First-principles data

According to PBE0-D3(BJ)/SMD//B3LYP-D4, aqueous H₂O₂ oxidizing the Si-Si bond of the silicon model cluster SiH₃-SiH₃ (6 further explicit waters, etchant at 1 mol/L, a second alternative to the lowest path found, multistep oxidation) (remark: this method missed its lab check) has a Gibbs energy barrier at 25 °C (largest rise from the reactants or any minimum reached first) of 113.6 kJ/mol. At the LC-ωPBE-D3(BJ)/SMD//B3LYP-D4 level, the Si(OH)₃-C₂H₅ cluster (modelling a low-k film, as deposited or after a plasma) undergoing Si-C bond cleavage by HF₂⁻ in water (3 further explicit waters, etchant at 1 mol/L, an alternative to the lowest path found, dissociative path) (remark: this method missed its lab check; rough, as a constrained structure stands in for a saddle) shows a Gibbs energy barrier at 25 °C (largest rise from the reactants or any minimum reached first) of 185.2 kJ/mol. At the r²SCAN-D4/SMD//B3LYP-D4 level, the H₂O₂-induced oxidation in water of the Si–Ge linkage in a Si(OH)F₂–GeH₃ cluster representing SiGe (3 further explicit waters, etchant at 1 mol/L, multistep oxidation) (remark: this method missed its lab check; ωB97M-V's barriers for Ge and SiGe are far above those from measured etch rates) shows a Gibbs energy barrier at 25 °C (largest rise from the reactants or any minimum reached first) of 28.9 kJ/mol and a log10 of the Eyring rate per bond in s⁻¹ (25 °C, 1 mol/L of etchant) of 7.7. According to ωB97M-V/C-PCM//B3LYP-D4, Ge–Ge bond scission by OH⁻ in water for the germanium model cluster Ge(OH)F₂–GeH₃ (3 further explicit waters, etchant at 1 mol/L, associative path) (remark: this method missed its lab check; ωB97M-V's barriers for Ge and SiGe are far above those from measured etch rates) has a Gibbs energy barrier at 25 °C (largest rise from the reactants or any minimum reached first) of 123.3 kJ/mol and a log10 of the Eyring rate per bond in s⁻¹ (25 °C, 1 mol/L of etchant) of -8.8. According to LC-ωPBE-D3(BJ)/SMD//B3LYP-D4, rupture of the silicon–oxygen bond of the low-k organosilicate model compound Si(CH₃)(OH)₂-OSiH₃ by HF in an aqueous medium (1 further explicit water, etchant at 1 mol/L, associative path) (remark: this method missed its lab check) has a Gibbs energy barrier at 25 °C (largest rise from the reactants or any minimum reached first) of 90.9 kJ/mol and a log10 of the Eyring rate per bond in s⁻¹ (25 °C, 1 mol/L of etchant) of -3.1. At the PBE0-D3(BJ)/SMD//B3LYP-D4 level, the aqueous cleavage of the Si-H bond of Si(SiH3)2F-H (a cluster model of silicon) by NH2O⁻ (3 further explicit waters, etchant at 1 mol/L, associative path) (remark: this method missed its lab check) shows a Gibbs energy barrier at 25 °C (largest rise from the reactants or any minimum reached first, even off the path) of 66.7 kJ/mol and a log10 of the Eyring rate per bond in s⁻¹ (25 °C, 1 mol/L of etchant) of 1.1. At the ωB97M-V/C-PCM//B3LYP-D4 level, the aqueous cleavage of the Si-Ge bond of SiH-Ge at a corner of a ten-atom cage cut from silicon and capped with H, as on a (111) face, with Si elsewhere (a cluster model of SiGe) by F⁻ (3 further explicit waters, etchant at 1 mol/L, an alternative to the lowest path found, associative path) (remark: this method missed its lab check; rough, as a constrained structure stands in for a saddle; ωB97M-V's barriers for Ge and SiGe are far above those from measured etch rates) shows a Gibbs energy barrier at 25 °C (largest rise from the reactants or any minimum reached first) of 85.2 kJ/mol. According to r²SCAN-D4/SMD//B3LYP-D4, scission of the boron–oxygen bond of B(OH)F-OSi(OH)₃, a cluster model of borosilicate glass, by OH⁻ accompanied by N(CH₃)₄⁺ in water (3 further explicit waters, etchant at 1 mol/L, its parts already together, associative path) (remark: this method missed its lab check) has a Gibbs energy barrier at 25 °C (largest rise from the reactants or any minimum reached first) of 52.7 kJ/mol and a log10 of the Eyring rate per bond in s⁻¹ (25 °C, 1 mol/L of preassociated etchant) of 3.6. At the ωB97M-V/SMD//B3LYP-D4 level, the aqueous cleavage of the Si-N bond of SiCl(OH)2-NHSiH3 (a cluster model of nitride with leftover Cl) by two HF (3 further explicit waters, etchant at 1 mol/L, its parts already together, associative path) (remark: this method missed its lab check; ωB97M-V's Si-N barriers are far below those from measured etch rates) shows a Gibbs energy barrier at 25 °C (largest rise from the reactants or any minimum reached first) of 48.2 kJ/mol and a log10 of the Eyring rate per bond in s⁻¹ (25 °C, 1 mol/L of preassociated etchant) of 4.4. According to ωB97M-V/SMD//B3LYP-D4, hydrolytic cleavage of the B–N bond of the BN cluster B(NH₂)(OH)-NHB(NH₂)₂ in aqueous solution, aided by H₃PO₄ (3 further explicit waters, etchant at 1 mol/L, an alternative to the lowest path found, associative path) (remark: this method missed its lab check) has a Gibbs energy barrier at 25 °C (largest rise from the reactants or any minimum reached first) of 48.1 kJ/mol. At the ωB97M-V/SMD//B3LYP-D4 level, water-induced Si–O bond rupture facilitated by aqueous NH₃ in the organosilicate low-k model compound Si(CH₃)(OH)₂-OSi(OH)₃ (3 further explicit waters, etchant at 1 mol/L, associative path) (remark: this method missed its lab check) shows a Gibbs energy barrier at 25 °C (largest rise from the reactants or any minimum reached first) of 71.8 kJ/mol, a log10 of the Eyring rate per bond in s⁻¹ (25 °C, 1 mol/L of etchant) of 0.2 and a log10 of the second-order Eyring rate constant per bond in L mol⁻¹ s⁻¹ (25 °C, dilute limit) of 0.2. According to ωB97M-V/SMD//B3LYP-D4, the aqueous oxidation of the Si-H bond of Si(OH)-H on an edge of a ten-atom cage cut from silicon and capped with H, as on a (100) face (a cluster model of silicon) by H2O2 with HF (3 further explicit waters, etchant at 1 mol/L, its parts already together, multistep oxidation) (remark: this method missed its lab check) has a Gibbs energy barrier at 25 °C (largest rise from the reactants or any minimum reached first) of 106.6 kJ/mol and a log10 of the Eyring rate per bond in s⁻¹ (25 °C, 1 mol/L of preassociated etchant) of -5.9. At the ωB97M-V/C-PCM//B3LYP-D4 level, the aqueous-phase hydrolysis of the Si-O linkage by water in the Si(OH)F₂-OSiH₃ cluster representing SiO₂ (no further explicit waters, etchant at 1 mol/L, an alternative to the lowest path found, associative path) (remark: this method missed its lab check; the vibrations don't confirm a saddle) shows a Gibbs energy barrier at 25 °C (largest rise from the reactants or any minimum reached first) of 120.5 kJ/mol. At the PBE0-D3(BJ)/SMD//B3LYP-D4 level, Hf–O bond cleavage in Hf(OH)₃-OHf(OH)₃ (a cluster model of HfO₂) by HF in aqueous solution (4 further explicit waters, etchant at 1 mol/L, an alternative to the lowest path found, a path on which the metal first binds the new group) (remark: this method missed its lab check; the metal has fewer neighbors than in many solids, so may react far more easily than its film; the metal may hold too few waters; ωB97M-V's barriers on metals are below measured ones; forms with a further bridge, which can be much lower, were left out) shows a Gibbs energy barrier at 25 °C (largest rise from the reactants or any minimum reached first) of 59.7 kJ/mol. At the ωB97M-V/C-PCM//B3LYP-D4 level, the aqueous cleavage of the Si-H bond of SiH2(NH2)-H (a cluster model of hydrogen-rich nitride or polysilazane) by HF (3 further explicit waters, etchant at 1 mol/L, an alternative to the lowest path found, associative path) (remark: this method missed its lab check) shows a Gibbs energy barrier at 25 °C (largest rise from the reactants or any minimum reached first) of 116.1 kJ/mol. At the ωB97M-V/C-PCM//B3LYP-D4 level, the H₃O⁺-assisted cleavage of the Si–N bond of Si(NHSiH₃)F₂-NHSiH₃ (a Si3N4 model cluster) by H₃PO₄ in water (3 further explicit waters, etchant at 1 mol/L, its parts already together, an alternative to the lowest path found, associative path) (remark: this method missed its lab check; ωB97M-V's Si-N barriers are far below those from measured etch rates) shows a Gibbs energy barrier at 25 °C (largest rise from the reactants or any minimum reached first) of 52.4 kJ/mol. At the PBE0-D3(BJ)/SMD//B3LYP-D4 level, wet-chemical Ge-H bond oxidation by aqueous H₂O₂ in a Ge(SiH₃)(OH)₂-H cluster representing SiGe (3 further explicit waters, etchant at 1 mol/L, multistep oxidation) (remark: this method missed its lab check; ωB97M-V's barriers for Ge and SiGe are far above those from measured etch rates) shows a Gibbs energy barrier at 25 °C (largest rise from the reactants or any minimum reached first) of 133.5 kJ/mol and a log10 of the Eyring rate per bond in s⁻¹ (25 °C, 1 mol/L of etchant) of -10.6. According to LC-ωPBE-D3(BJ)/SMD//B3LYP-D4, the aqueous-phase hydrolysis of the Si-O linkage by water in the Si(OH)₂F-OSiH₃ cluster representing SiO₂ (no further explicit waters, etchant at 1 mol/L, associative path) (remark: this method missed its lab check) has a Gibbs energy barrier at 25 °C (largest rise from the reactants or any minimum reached first) of 124.3 kJ/mol and a log10 of the Eyring rate per bond in s⁻¹ (25 °C, in pure water) of -9.0. According to r²SCAN-D4/SMD//B3LYP-D4, the aqueous cleavage of the Si-O bond of Si(OSiH3)2F-OSiH3 (a cluster model of SiO2) by HO2⁻ (keeping its O-O bond) (3 further explicit waters, etchant at 1 mol/L, associative path) (remark: this method missed its lab check; another of the molecules may react from a side branch more easily) has a Gibbs energy barrier at 25 °C (largest rise from the reactants or any minimum reached first) of 61.7 kJ/mol and a log10 of the Eyring rate per bond in s⁻¹ (25 °C, 1 mol/L of etchant) of 2.0. According to ωB97M-V/C-PCM//B3LYP-D4, aqueous-phase scission of the silicon–oxygen bond in Si(OSiH₃)F₂-OSiH₃ (a molecular model for SiO₂) by the OH⁻ ion (4 further explicit waters, etchant at 1 mol/L, associative path) (remark: this method missed its lab check) has a Gibbs energy barrier at 25 °C (largest rise from the reactants or any minimum reached first) of 65.5 kJ/mol and a log10 of the Eyring rate per bond in s⁻¹ (25 °C, 1 mol/L of etchant) of 1.3. At the ωB97M-V/SMD//B3LYP-D4 level, the aqueous cleavage of the Zr-O bond of Zr(OH)3-OZr(OH)3 (a cluster model of ZrO2) by H2PO4⁻ (3 further explicit waters, etchant at 1 mol/L, an alternative to the lowest path found, a path on which the metal first binds the new group) (remark: this method missed its lab check; the metal has fewer neighbors than in many solids, so may react far more easily than its film; the metal may hold too few waters; ωB97M-V's barriers on metals are below measured ones; forms with a further bridge, which can be much lower, were left out) shows a Gibbs energy barrier at 25 °C (largest rise from the reactants or any minimum reached first) of 49.8 kJ/mol. At the LC-ωPBE-D3(BJ)/SMD//B3LYP-D4 level, the NH₃-assisted H₂O₂ oxidation of the Si-Si bond of the Si model cluster SiH(SiH₃)F-SiH₃ in aqueous solution (3 further explicit waters, etchant at 1 mol/L, its parts already together, multistep oxidation) (remark: this method missed its lab check) shows a Gibbs energy barrier at 25 °C (largest rise from the reactants or any minimum reached first) of 57.9 kJ/mol and a log10 of the Eyring rate per bond in s⁻¹ (25 °C, 1 mol/L of preassociated etchant) of 2.6. According to ωB97M-V/SMD//B3LYP-D4, the aqueous cleavage of the Si-C bond of SiH-CH2 at a corner of the cage Si4(CH2)6, whose other corners bear H (a cluster model of SiC) by HF (3 further explicit waters, etchant at 1 mol/L, direct path with no adduct) (remark: this method missed its lab check) has a Gibbs energy barrier at 25 °C (largest rise from the reactants or any minimum reached first) of 183.6 kJ/mol, a log10 of the Eyring rate per bond in s⁻¹ (25 °C, 1 mol/L of etchant) of -19.4 and a log10 of the second-order Eyring rate constant per bond in L mol⁻¹ s⁻¹ (25 °C, dilute limit) of -19.4. At the ωB97M-V/C-PCM//B3LYP-D4 level, oxidation of the Si-H bond of Si(SiH₃)F₂-H by H₂O₂ in HF-containing aqueous solution, Si(SiH₃)F₂-H modelling Si (3 further explicit waters, etchant at 1 mol/L, its parts already together, multistep oxidation) (remark: this method missed its lab check) shows a Gibbs energy barrier at 25 °C (largest rise from the reactants or any minimum reached first) of 92.0 kJ/mol and a log10 of the Eyring rate per bond in s⁻¹ (25 °C, 1 mol/L of preassociated etchant) of -3.3.